Simulation summary

[DFT (r2SCAN)] FrNp2F8 [No. 12]: formation energy from the elements = -3.92 eV per atom
[DFT (r2SCAN)] SrTa2O3(PO4)2 [No. 166]: formation energy from the elements = -2.92 eV per atom
[DFT (r2SCAN)] Ce5Cm3N8 [No. 166]: formation energy from the elements = -1.65 eV per atom
[r2SCAN+rVV10] C14H16O4S [P-1]: formation energy from the elements = -0.26 eV per atom